Q: What does ωB97M-V//r2SCAN+rVV10 give for the reaction Ga(C2H5)3(g) + NH2* → NH(Ga(C2H5)2)* + C2H6(g) (exchange with a surface group; the two bonds swap partners) at a surface Al atom on H/AlN(0001), with the reaction site excluded from the H coverage (0.75 ML H coverage, H on an adjacent Al, 1.00 nm² surface cell) (remark: not checked against measurements; a higher saddle may lie on the way; a lower path may exist; the saddle covers only a later part of the step; the saddle covers only part of the step; the saddle may be that of another motion; the surface rearranged as it relaxed)?
A: The barrier for the back reaction out of an intermediate is 1.90 eV.

Q: What does HSE06 give for O vacancy close to the Si(001)/Si$_{4}$O$_{5}$N$_{2}$ interface (1.3 Å into the Si from interface 2, total charge +1, reaction: Si-H-Si → Si-Si + H on a nearby anion) (remark: one path at one site in one model; the products have a lower arrangement; not checked against measurements)?
A: The activation energy of the reverse reaction is 0.84 eV and the reaction energy is 0.56 eV.

Task: estimate the r2SCAN+rVV10 result for a Si dangling bond (three O back bonds) near the SiO$_{2}$/Si(001) interface (model 3) (3.6 Å into the amorphous SiO2 from interface 2, total charge 0, reaction: Si• + H2O → Si-OH + H) (remark: one path at one site in one model; the bonds that change differ from those named; the products have a lower arrangement; not checked against measurements).
Answer: activation energy of the reverse reaction 0.67 eV

Q: What does RPBE//r2SCAN+rVV10 give for the etch step COF2(g) → COF (on 1 O and 1 Ti) + F (on 1 Ti) (COF2 breaking its C-F bond) on bare anatase TiO2(001) (1.28 nm² cell) (remark: not checked against measurements; a barrierless path may exist; a higher saddle may lie on the way; the path starts from an adduct; the saddle covers only a later part of the step; the saddle covers only part of the step; the surface is metastable, as it has a lower form)?
A: The E$_{a}$,rev is 1.12 eV.

Q: What does HISS give for an O vacancy near the interface of orthorhombic Hf0.5Zr0.5O2(100) on amorphous SiO2 (1.8 Å into the orthorhombic Hf0.5Zr0.5O2 from interface 1, total charge +2, reaction: H in the O vacancy + H on a nearby anion → the vacancy + H2) (remark: one path at one site in one model; the vacancy has moved by the end; may include a change elsewhere in the stack; not checked against measurements)?
A: The activation energy of the reverse reaction is 3.50 eV.

Task: estimate the r²SCAN result for a dangling bond on an As atom back-bonded to two Ga atoms close to the As-terminated GaAs(001)/Al$_{2}$O$_{3}$ interface (0.7 Å into the GaAs from interface 1, the upper As-terminated (001) face of GaAs against Al2O3, total charge 0, reaction: among the atoms of As-H + HF, a step that breaks As-H and F-H and forms As-As and H-H) (remark: one path at one site in one model; a more direct path may be much lower; a doubtful saddle; no saddle lies above both ends; not checked against measurements).
Answer: activation energy of the reverse reaction 1.38 eV

Q: What does HISS give for a threefold-coordinated Si with a dangling bond and three Si neighbours near the interface of SiO$_{2}$ with Si$_{0.75}$Ge$_{0.25}$(001) pseudomorphically strained to Si (0.8 Å into the Si0.75Ge0.25 from interface 2, total charge +1, reaction: Si-H → H in one of that atom's back bonds) (remark: one path at one site in one model; the products have a lower arrangement; the same calculation in HSE06 missed its lab check)?
A: The activation energy of the reverse reaction is 0.28 eV.

Q: What does HSE06-D3(BJ)//r2SCAN+rVV10 with a CCSD(T) cluster correction give for the etch step (*Si)SiF3 → *SiF + SiF2(g) (SiF2 leaving; once the site has reacted with 2 HF) on hydrogen-terminated silicon (110) with one Si-H bond per top-layer atom (1.25 nm² slab model) (remark: r2SCAN+rVV10 missed its lab check on barriers; a lower path may exist; may include the relief of strain in an etched pit)?
A: The reverse barrier from the adsorbed products is 1.35 eV.

Q: What does RPBE give for near-interface V_O, amorphous SiO$_{2}$ on 1L MoS$_{2}$ (4.5 Å into the amorphous SiO2 from interface 1, total charge 0, reaction: Si-Si + a free H atom → Si• + H-Si, or a bridge of H) (remark: one path at one site in one model; may include a change elsewhere in the stack; a doubtful saddle; no saddle lies above both ends; not checked against measurements)?
A: The activation energy of the reverse reaction is 0.94 eV.

Task: estimate the r2SCAN+rVV10 result for the etch step (*O)SiF3 + HF(g) + NH3(g) → *OH + NH3(g) + SiF4(g) (HF breaking the last Si-O back bond, with NH3 as the proton's relay; once the site has reacted with 2 HF) on amorphous SiO2 with 1.4 free OH per nm² (at the Si that starts bonded to F at 1.56, F at 1.57, F at 1.58 and O at 1.59 Å, whose 1.59 Å bond breaks, 1.45 nm² cell) (remark: this method missed its lab check on barriers; a barrierless path may exist; a higher saddle may lie on the way; one patch of a glass that a learned potential made; one site of one small amorphous model; the product is barely a minimum; the saddle covers only a later part of the step; the saddle covers only part of the step; the surface is metastable, as it has a lower form).
Answer: reverse barrier from the adsorbed products 0.01 eV

Task: estimate the HISS result for oxygen vacancy (V_O) in the vicinity of the Al$_{2}$O$_{3}$/Al$_{0.25}$Ga$_{0.75}$N(0001) interface (1.7 Å into the amorphous Al2O3 from interface 2, the N face, (000-1), of Al0.25Ga0.75N against Al2O3, total charge +1, reaction: H in the O vacancy → the vacancy + H on a nearby anion) (remark: one path at one site in one model; a higher saddle may be missing; the products have a lower arrangement; not checked against measurements).
Answer: activation energy of the reverse reaction 0.58 eV

Q: What does rev-vdW-DF2//r2SCAN+rVV10 give for the reaction O-H* + MoF6 → O-MoF5* + HF (first ligand exchange) on hydroxylated α-Al2O3(0001), with 15.3 bridging OH per nm² (1.37 nm² cell) (remark: r2SCAN+rVV10 missed its lab check on barriers)?
A: The ΔE‡_rev, largest rise from a minimum to a saddle is 0.81 eV.